{"compound": "Ge6 Pb5 Si8 Sn1", "space_group": "Pm", "method": "DFT-LDA", "remark": "doubtful: it includes the strain energy of another functional's geometry", "energy of mixing from Sn3Ge3Si4 and Pb3Ge3Si4 in the Cm structure [meV/atom]": 0.372}